First-principles data

crystal & space group & case & theory & remark & isotropic ²⁷Al hyperfine coupling a [MHz] & axial ²⁷Al hyperfine coupling b (A∥ = a + 2b) [MHz] \\
\hline
wurtzite AlN & P63mc & S on N's site next to a vacancy of Al, charge +1, spin 3/2, about Cs symmetry, nucleus: Al with 4 N at 1.87 to 1.88 Å, 1.88 Å from the atom with the most spin, mean of 2 alike & r²SCAN on HSE06 geometries & the ground state is unsure; the isotropic part lacks core polarization & -9.37 & 0.37 \\